HSE06 ΔSCF on r2SCAN+rVV10 geometries predicts that a surface Zr atom (bonded to 6 O, and to F of the adsorbate; 0.9 Å below the adsorbate-free surface's top heavy atom; one of 3 alike) beside reacted SF4 (split into F3S (on O and Zr) and F (on Zr)) on bare monoclinic ZrO2(-111) (coverage 0.75 per nm²) (remark: its lab check passed, but had no case like this; its calibration, in a metal, may not carry over; other products may be lower; less sure for a transition metal in a compound) has a Zr 3d5/2 core ionization energy (relative to the vacuum level of the surface with no adsorbate, calibrated using one experimental peak) of 186.85 eV.